Computed values

Crystal  Case  Method  Remark  Result
vacant Si site near the interface of SiO2 on 4H-SiC(1-100)  4H-SiC side of interface 1, depth 2.8 Å, site with 4 C neighbors  HSE06  one site in one model; this method missed its lab check  isotropic C-13 hyperfine coupling of the atom with the most spin (charge state -2) 62.7 MHz
vacant Si site near the interface of Al2O3 on 4H-SiC(0001)  distance 3.3 Å into the 4H-SiC layer from interface 1, 4H-SiC Si-face (0001) / Al2O3, site with 4 bonds to C  HSE06  one site in one model; the defect moves or rebonds away from this site; this method missed its lab check  isotropic C-13 hyperfine coupling of the atom with the most spin (charge state +1) 123.2 MHz